Formula & Symmetry & Method & Direction-averaged linear CTE at 300 K (MLIP) [ppm/K] & Mean Grüneisen constant at 300 K using a machine-learned force field & Constant-volume temperature derivative of pressure at 300 K from a machine-learned force field [MPa/K] & αa(300 K) from a machine-learned interatomic potential [ppm/K] & Linear thermal expansivity parallel to b at T = 300 K (machine-learned force field) [ppm/K] & Axial thermal expansivity (1/c)(dc/dT) at 300 K from an ML potential [ppm/K] \\
\hline
terbium palladium copper phosphide (TbPdCuP₂) & I4̄m2 & a learned potential, quasi-harmonic to first order, on a structure that the potential relaxed and DFT didn't & 16.6 & 2.70 & 6.60 & 13.7 & 13.7 & 22.3 \\